With GGA-PBE, we obtain for Fe_Co (site 1 of 4) in trigonal CoPd [#156] (25% Fe substitution) a density of states within about 0.4 eV of the Fermi energy of 0.942 states/eV per atom, a DOS spin polarization near EF of -61.16 %, a net magnetic moment of the simulation cell (spin only) of 9.544 μB and a largest on-site spin moment of 2.883 μB. With GGA-PBE, we obtain for Ni_Ag (site 1 of 2) in tetragonal Ag3Li [#139] (4.17% Ni substitution) a density of states within about 0.4 eV of the Fermi energy of 0.330 states/eV per atom. With PET-OMat-S (machine-learned potential), we obtain for orthorhombic NbSi8TaTi6 [#69] a B0 of 139 GPa. Calculations on a nanosheet of CuTe with GGA-PBEsol yield an a-axis lattice constant of 3.179 Å, a unit cell dimension b of 3.950 Å and a vertical distance between the top and bottom atoms of 3.836 Å. Calculations on the (010) facet of orthorhombic PdPtSi2 [#26] (film 12.2 angstroms in thickness) with GGA-PBE yield a work function Φ of 4.76 eV. With LDA, we obtain for the (010) facet of orthorhombic Al2N3Ru [#59] (film 6.2 angstroms in thickness) (remark: doubtful: it includes the strain energy of another functional's geometry) a surface energy of 1.61 J m⁻². Calculations on orthorhombic AlInN5Sc3 [#44] with GGA-PBEsol yield a mh* (harmonic average over directions) of 0.467 m0 and a mixing energy relative to Sc3In2N5 and Sc3Al2N5 in the Immm structure of 34.92 meV/atom. With HSE06@PBE, we obtain for the (010) facet of M'-O4TaY (film 16.6 angstroms in thickness) a valence band maximum below the vacuum level of 8.78 eV. Calculations on the (11-20) facet of trigonal Al2GaSb3 [#156] (film 8.7 angstroms in thickness) with r2SCAN+rVV10 yield a theoretical energy gap of 0.86 eV. Calculations on a nanosheet of monoclinic NbS5Se3W3 [#8] (1L) with PBE+D3(BJ) yield an average nearest-neighbour interatomic distance of 2.450 Å, a vertical distance between the top and bottom atoms of 3.481 Å, an a-axis lattice constant of 3.245 Å and a unit cell dimension b of 11.26 Å. Calculations on the (010) facet of orthorhombic MoTi [#65] (film 13.9 angstroms in thickness) with revPBE yield a work function Φ of 4.00 eV. Calculations on the (100) facet of tetragonal Co2IrPt [#119] (film 5.5 angstroms in thickness) with GGA-PBEsol yield a work function Φ of 5.21 eV. Calculations on a neutral Cu-on-Ru antisite in RuCuAl4 [R-3m] (24-atom cell, from the pure elements) with GGA-PBEsol yield a ΔEf of 0.31 eV. Calculations on a nanosheet of Bi3SbSe3Te3 with HSE (remark: doubtful: it includes the strain energy of another functional's geometry) yield a mixing energy relative to isostructural Bi3SbTe6 and Bi3SbSe6 sheets of 12.46 meV/atom. Calculations on Sr_Th in tetragonal Cu2Si2Th [#139] (1-in-5 replacement) with r²SCAN yield a density of states within about 0.4 eV of the Fermi energy of 0.241 states/eV per atom. Calculations on the (010) facet of orthorhombic AsGa2Sb [#26] (film 7.3 angstroms in thickness) with GGA-PBE yield a conduction band minimum below the vacuum level of 4.09 eV. Calculations on Ba2ReGeO6 [P-3m1] with GGA-PBEsol yield a formation energy per atom of -2.04 eV atom⁻¹. With PBE+D3(BJ), we obtain for neutral V_Nb in hexagonal NbSe2 [#194] (24-atom host supercell) an average nearest-neighbor outward relaxation at the defect site of -0.021 Å and a largest host-atom relaxation distance of 0.078 Å. Calculations on TiSiC2 [R3m] with PET-MAD-S 1.6+D3(BJ) (machine-learned potential) yield an isotropic shear modulus μ (Hill approximation) of 100.9 GPa, an E_Hill of 256.8 GPa, a c11 of 373.2 GPa, a c12 of 99.75 GPa, a c13 of 92.63 GPa and a c33 of 375.7 GPa. Calculations on fct CoPt with rVV10 (remark: doubtful: it includes the strain energy of another functional's geometry) yield a formation energy per atom of -0.05 eV atom⁻¹. Calculations on Mo_Ta in C15 Co2Ta [#227] (25% Mo substitution) with r²SCAN (remark: doubtful) yield a net magnetic moment of the simulation cell (spin only) of 13.28 μB. Calculations on Si_Sb in paraelectric ISSb [#62] (1-in-8 replacement) with r2SCAN+rVV10 yield a net magnetic moment of the simulation cell (spin only) of 1 μB and a largest on-site spin moment of 0.265 μB. Calculations on LiZn2Mn3O8 [R3m] with MACE-MPA-0 (machine-learned potential) yield a highest phonon frequency at q = 0 for the cell used in the calculation of 579.2 cm^-1. With LDA, we obtain for tetragonal IrMn [#123] a density of states within about 0.2 eV of the Fermi energy of 1.105 states/eV per atom, an avg. Fermi velocity vF of 4.553 10⁵ m/s and a DOS spin polarization near EF of 0.60 %. With r²SCAN, we obtain for neutral B_i in hexagonal NTa [#187] (in-plane strain: -2.4% biaxial, plane: (0001), cell size: 36 atoms, μ_N at the N-rich limit) a ΔEf of 6.69 eV. Calculations on C_N (site 3 of 3) in monoclinic HfN8Zr7 [#12] (12.5% C substitution) with GGA-PBEsol yield a density of states within about 0.4 eV of the Fermi energy of 0.304 states/eV per atom. With PET-OMat-S (machine-learned potential), we obtain for Sb_Si (next to 4 Ge, 3 Nb, 1 Si and 2 W) in monoclinic GeNbSi3W [#6] (1-in-12 replacement) an energy of substitution of 1.36 eV. With GGA-PBE, we obtain for cubic GaInPt [#216] an a-axis lattice constant of 6.269 Å, a ρ_calc of 10.24 g cm⁻³, an average nearest-neighbour interatomic distance of 2.714 Å and a minimum interatomic distance of 2.714 Å. With PBE+D3(BJ), we obtain for β-GaS [P63/mmc] a formation energy per atom of -0.72 eV atom⁻¹. Experimentally, it has a formation enthalpy of -209.2 kJ/mol, or -1.084 eV/atom (hexagonal, 298 K). With MACE-MPA-0 (machine-learned potential), we obtain for orthorhombic Cl4MnNa2 [#55] a formation energy per atom of -1.62 eV atom⁻¹. With optB88-vdW, we obtain for a nanosheet of monoclinic Pt2S7SeSn2 [#8] (1L) (remark: doubtful) a conduction band minimum below the vacuum level of 4.93 eV. Calculations on rhombohedral AlIn3O6 [#146] with MACE-MPA-0 (machine-learned potential) yield a volume per atom of 11.9 Å3/atom.